Formula  Symmetry  Functional  Cell volume per atom [Å^3/atom]
orthorhombic Ba2PN3  Cmcm  r2SCAN meta-GGA  17.3
tetragonal Pd5GeSi  P4/mmm  r2SCAN meta-GGA  14.9
orthorhombic VWMo3  Cmcm  r2SCAN meta-GGA  15.2
monoclinic CaSc4Se5  C2/m  r2SCAN meta-GGA  21.4
rhombohedral LaIrZn2  R3m  r2SCAN meta-GGA  20.8
tetragonal Ti3MoIr2  P4/mmm  r2SCAN meta-GGA  15.1
orthorhombic Ac3WO7  Cmcm  r²SCAN+U  16.4
tetragonal Ba2AlMoO6  I4/mmm  r²SCAN+U  12.5
orthorhombic Nd3Zn11  Immm  r2SCAN meta-GGA  18.4
NiPd8Au2  P-1  r2SCAN meta-GGA  15.1
Pt3Si  P21/m  r2SCAN meta-GGA  15.0
BiAs3  Pmm2  r²SCAN+rVV10  25.2